We ran r2SCAN+rVV10 on r2SCAN geometries on the recoil ejection of Br from the surface of surface obtained by adding 6.8 HBr units per nm² to clean Si(100) with p(2×2) dimer buckling (kick along the outward normal to the Br atom, which has 1 Br-Si bond to the surface and is outermost, 1.18 nm² cell at 0 K) (remark: the same calculation in r2SCAN missed its lab check on differences between elements' cohesive energies) and found that its frozen-atom removal energy (to take neutral Br far away with every atom frozen) is 3.99 eV.
When a chlorine–tantalum defect pair (ClS–TaMo) in molybdenite (MoS2) (space group P63/mmc, hexagonal) (2H polytype, at the measured lattice, charge 0) is calculated with r²SCAN (remark: such values missed their lab check, which had only other elements), the initial-state S 2p binding-energy shift from the perfect crystal (mean over 2 atoms 4.1 Å from the defect's centre) is 0.06 eV and the initial-state Mo 3d binding-energy shift from the perfect crystal (mean over 2 atoms 4.1 Å from the defect's centre) is -0.14 eV.
We ran HSE06 + transition-state theory with a kT/h prefactor on a Si dangling bond (backed by two Si and one Ge, a centre of the Pb family) near the interface of SiO2 on Si0.5Ge0.5(001) pseudomorphic to Si (0.9 Å into the Si0.5Ge0.5 from interface 1, total charge 0, reaction: Si-Cl + H2O → Si-OH + HCl) (remark: one path at one site in one model; not checked against measurements) and found that its log10 of the zero-point-corrected forward rate per second (at 125 °C) is 5.1, its log10 of the zero-point-corrected forward rate per second (at 400 °C) is 8.5, its log10 of the zero-point-corrected reverse rate per second (at 125 °C) is 9.5 and its log10 of the zero-point-corrected reverse rate per second (at 400 °C) is 11.1.
We ran ωB97M-V/C-PCM//B3LYP-D4 on the cleavage of the Si–O bond by H3PO4 in water for the Si(OH)2F-OSiH3 cluster model of SiO2 (2 further explicit waters, etchant at 1 mol/L, associative path) (remark: this method missed its lab check; the change with temperature is unreliable) and found that its log10 of the Eyring rate per bond in s⁻¹ (80 °C, 1 mol/L of etchant) is 3.1 and its log10 of the Eyring rate per bond in s⁻¹ (160 °C, 1 mol/L of etchant) is 3.0.
When the reaction CO* → C* + O* on Al/Co-terminated CoAl(110) precovered with 6.6 O per nm² (0.91 nm² cell) is calculated with harmonic transition-state theory on rev-vdW-DF2 (remark: this method missed its lab check on clean surfaces' barriers; any barrier to entering the layer is left out), the log10 of the reaction probability per collision from the gas (300 °C, if the layer doesn't block it) is 0.0.
We ran r²SCAN on substitutional Si on the Ga site at the Sb-core 30° Shockley partial in GaSb (space group F-43m, cubic) (Burgers vector 1/6⟨112⟩, line along ⟨110⟩, glide plane (111), core structure: glide set, with its core atoms paired along the line, one defect per 17.3 Å of line) (remark: this method missed its lab check in Si; includes the potential of a charged line, which depends on the cell) and found that its binding energy to the dislocation (positive if they attract, charge +1) is 0.05 eV.
We ran HSE06 ΔSCF on r2SCAN+rVV10 geometries on an F atom (in F4W; bonded to W; F-W 1.84 Å) of the adsorbed product of the step WF5* → WF4* + F* (earlier: WF6 dissociates at its bond to F) on clean m-HfO2(-111) (coverage 0.76 per nm²) (remark: not checked against measurements; the product may have lower forms) and found that its core-level F 1s binding-energy shift (relative to F bonded to W in gaseous WF6) is -2.36 eV.
When a Ga atom (bonded to 4 O at 1.81 to 1.86 Å) in a-InGaZnO (In:Ga:Zn = 3:2:1) (defect-free, quenched sample 6) is calculated with r2SCAN with semicore states (remark: such values missed their lab check; a learned potential made the glass), the quadrupole coupling C_Q of ⁷¹Ga is 15.5 MHz.
When BaTiO3 (perovskite, 8 f.u.) with 1 Zn-for-Ti and 2 Ta-for-Ti substitutions (lowest arrangement found, stress-free, space group Cm) is calculated with r2SCAN+rVV10 (remark: not checked against measurements), the mean bond length of Ba is 2.851 Å, the shortest bond of Ba is 2.732 Å, the effective coordination number of Ba is 11.9, the largest displacement of Ba from its ideal site is 0.13 Å, the mean bond length of Zn is 2.115 Å and the shortest bond of Zn is 2.097 Å.
We ran harmonic transition-state theory on r2SCAN+rVV10//rev-vdW-DF2 on CH3OH* → CH3O* + H* on Al/Cu-terminated η2-CuAl(001) (axes b < c < a) (remark: the same calculation in rev-vdW-DF2 missed its lab check on barriers) and found that its log10 of the forward rate constant in s⁻¹ (200 °C) is 7.7, its log10 of the forward rate constant in s⁻¹ (300 °C) is 8.6, its log10 of the forward rate constant in s⁻¹ (400 °C) is 9.2, its log10 of the backward rate constant in s⁻¹ (300 °C, per site at unit coverages) is 2.2 and its log10 of the reaction probability per collision from the gas (300 °C) is 0.0.
We ran r2SCAN+rVV10//rev-vdW-DF2 on the reaction Ni(CH2CHCH2)(Cp)* → Ni(CH2CHCH2)* + (Cp)* on Al/Ni-terminated NiAl(110) precovered with 3.0 (Cp) per nm² (1.64 nm² cell) (remark: the same calculation in rev-vdW-DF2 missed its lab check on clean surfaces' barriers; the barrier may be too high, as the path starts above the reactants' lowest state; DFT didn't follow the whole path; the clean surface's cell may differ in width; the clean surface's value is doubtful) and found that its energy of the transition state less that on the clean surface, both relative to the gas is 0.82 eV.
We ran RPBE on PBEsol geometries on Sn_Ti at the prismatic ⟨a⟩ edge dislocation in Ti (space group P63/mmc, hexagonal) (Burgers vector 1/3⟨11-20⟩, line along [0001], glide plane (1-100), one defect per 9.2 Å of line) (remark: the same calculation in r2SCAN missed its lab check in other metals) and found that its binding energy to the dislocation (positive if they attract) is 0.36 eV.